Simulation summary

With r2SCANh, we obtain for Al3B2As5 (space group R3m) (-1.2% biaxial strain in the (10-10) plane) a calculated smallest direct gap of 1.202 eV, a ΔE vs. the undeformed cell of 3.705 meV atom⁻¹ and a mean in-plane stress σ$_{∥}$ (positive = tensile) of -2.635 GPa.
With PBEsol, we obtain for Ba2SeTe (space group P4/mmm) a softest optical mode frequency at q = 0 (negative if unstable) of 44.69 1/cm, an average κ$_{L}$ at 300 K of 3.490 W/(m·K), a 300 K lattice thermal conductivity (LTC) transverse to the c axis of 3.610 W/(m·K), a κ$_{L}$,c(300 K) of 3.250 W/(m·K) and a mean κ$_{lat}$ of the monoisotopic crystal at T = 300 K of 3.532 W/(m·K).